DFT results

[r2SCAN+SOC] Pd2Ge (P31m), In substituting for Pd (11-fold site), 1 in 18: DOS within ~0.4 eV of EF = 0.210 states/eV per atom
[r2SCAN] tetragonal Pd₁₂TaY₃ (P4/mmm), neutral Y antisite on the Pd site (site 4 of 5), 32-atom cell: DOS within ~0.4 eV of EF = 0.277 states/eV per atom
[r2SCAN] orthorhombic Ir₄Ba₃Ge₁₆ (Fmmm), Sr at the Ba position (18-fold site), 1 in 6: DOS within ~0.4 eV of EF = 0.422 states/eV per atom
[HSE06] orthorhombic Sc₃GeN (Cmcm), Bi at the Sc position (14-fold site), 1 in 18: DOS within ~0.4 eV of EF = 0.424 states/eV per atom
[AM05] SrCa5Zn4Ga2 (P3m1): DOS within ~0.4 eV of EF = 0.583 states/eV per atom
[WC] cubic Fe₄VTa (F4̄3m), neutral Ta-site vacancy, 24-atom cell (remark: doubtful): DOS within ~0.4 eV of EF = 1.192 states/eV per atom, near-EF spin polarization = -7.19 %
[PBEsol] orthorhombic HfInCuO₄ (Pmc2₁): DOS within ~0.4 eV of EF = 0.190 states/eV per atom
[OFR2] orthorhombic Al₃Zn₃Ti₂ (Pmmm), neutral Zn-site vacancy (next to 6 Al, 4 Ti and 2 Zn), 32-atom cell (remark: doubtful: the average over energy may be far from the value at the Fermi level itself, and can even change the other way): DOS within ~0.4 eV of EF = 0.405 states/eV per atom
[HSEsol] tetragonal CuTiGeSi (P4/nmm), neutral Si antisite on the Cu site, 32-atom cell: DOS within ~0.4 eV of EF = 0.227 states/eV per atom
[HSE06] Ti2CrCN2 (I4mm), neutral N interstitial, 30-atom cell (remark: not the ground state): DOS within ~0.4 eV of EF = 0.139 states/eV per atom, near-EF spin polarization = -53.20 %, total spin moment ms of the cell = 12.42 μ_B, largest local magnetic moment (spin contribution) = 2.469 μ_B
[r2SCAN] rhombohedral VNb₂Hf₂C₅ (R3m), W at the vanadium position, 1 in 4: DOS within ~0.4 eV of EF = 0.292 states/eV per atom
[r2SCAN] tetragonal Cu₂Au₅CoSc₈ (I4/mmm): DOS within ~0.4 eV of EF = 0.663 states/eV per atom, near-EF spin polarization = -1.82 %
[r2SCAN] rhombohedral AlV₂ScO₆ (R3), Si at the Al position, 1 in 4 (remark: doubtful: the average over energy may be far from the value at the Fermi level itself, and can even change the other way): DOS within ~0.4 eV of EF = 0.237 states/eV per atom
[HISS] monoclinic Sn₅La₂ (P2/m), neutral N in an interstitial position, 28-atom cell: DOS within ~0.4 eV of EF = 0.389 states/eV per atom
[HSE06] orthorhombic Al₁₀CuNiMo₄ (Pmmm), Zn at the Al position (next to 6 Al, 2 Cu and 4 Mo), 1 in 20: DOS within ~0.4 eV of EF = 0.097 states/eV per atom, near-EF spin polarization = -11.84 %, total spin moment ms of the cell = 2.204 μ_B, largest local magnetic moment (spin contribution) = 0.945 μ_B
[r2SCAN] orthorhombic Sn₃Ge₂Si (Pmm2): DOS within ~0.4 eV of EF = 0.082 states/eV per atom
[PBEsol] Ta2Ru5Co (P4/mmm): DOS within ~0.4 eV of EF = 1.118 states/eV per atom, VRH shear modulus G = 134.9 GPa, Young's modulus E in the Hill approximation = 351.8 GPa, elastic constant C11 = 412.6 GPa, elastic constant C12 = 231.1 GPa, elastic constant C13 = 249.6 GPa
[HSE06] tetragonal SnNbTi₂ (P4/mmm), neutral Ti antisite on the Sn site, 32-atom cell: DOS within ~0.4 eV of EF = 0.722 states/eV per atom
[r2SCAN] orthorhombic Pt₃NiGe₂ (Pmc2₁): DOS within ~0.4 eV of EF = 0.334 states/eV per atom, VRH shear modulus G = 36.00 GPa, Young's modulus E in the Hill approximation = 101.0 GPa, ν (Hill average) = 0.403, isotropic aggregate VP = 3.894 km/s, polycrystalline transverse sound velocity = 1.573 km/s
[PBEsol] tetragonal AlPdPt₂ (P4/mbm), Hg at the Al position, 1 in 8: DOS within ~0.4 eV of EF = 0.602 states/eV per atom
[rev-vdW-DF2] Ta2Pd (Fmmm): DOS within ~0.4 eV of EF = 0.776 states/eV per atom
[HSE06] Rh3Al2Pt22 (Fmm2), middle pair: DOS within ~0.4 eV of EF = 0.876 states/eV per atom
[r2SCAN] Fe13Ga3 (Amm2), Cd substituting for Ga (next to 12 Fe and 2 Ga), 1 in 6: DOS within ~0.4 eV of EF = 0.512 states/eV per atom, near-EF spin polarization = -38.66 %, total spin moment ms of the cell = 68.39 μ_B, largest local magnetic moment (spin contribution) = 2.818 μ_B
[r2SCAN] tetragonal Au₆LaSi₂ (P4/mmm), In at the Si position, 1 in 8: DOS within ~0.4 eV of EF = 0.338 states/eV per atom
[mBEEF] hexagonal Sc₁₀Sb₃As₃ (P6̄2m), neutral interstitial Sb, 32-atom cell: DOS within ~0.4 eV of EF = 0.735 states/eV per atom
[AM05] tetragonal Al₄Zn₃Sr₂Si (P4̄m2), neutral Al-site vacancy (site 1 of 3), 30-atom cell: DOS within ~0.4 eV of EF = 0.375 states/eV per atom
[HSE06] triclinic ZnCu₁₁Y (P1̄): DOS within ~0.4 eV of EF = 0.284 states/eV per atom
[HSE06] orthorhombic AgAu₃ (Cmmm), neutral interstitial Ag, 32-atom cell: DOS within ~0.4 eV of EF = 0.219 states/eV per atom
[r2SCAN] MoIrCo2 (P4/mmm), Rh substituting for Ir, 1 in 8: DOS within ~0.4 eV of EF = 0.776 states/eV per atom, near-EF spin polarization = 9.14 %, total spin moment ms of the cell = 11.56 μ_B, largest local magnetic moment (spin contribution) = 0.970 μ_B
[HSE03] orthorhombic Zn₃Sr (Pmmn): DOS within ~0.4 eV of EF = 0.428 states/eV per atom
[r2SCAN+rVV10] rock-salt CdO, Te at the Cd position, 25% Te: DOS within ~0.4 eV of EF = 0.302 states/eV per atom
[vdW-DF3-opt1] trigonal BiPtBaO₆ (P312), neutral Cu in an interstitial position, 27-atom cell: DOS within ~0.4 eV of EF = 0.315 states/eV per atom